HISS predicts that In_As near the HfO<sub>2</sub>/In-terminated InAs(001) interface (1.1 Å into the InAs from interface 2, the lower cation-terminated (001) face of InAs against HfO2, at a site bonded to 4 In) (remark: one site in one model; one charge is only metastable; includes a wider rearrangement of the stack; not converged with the cell's size; the same calculation in HSE06 missed its lab check) has a transition level above valence band of InAs (+4/+3) of 1.00 eV.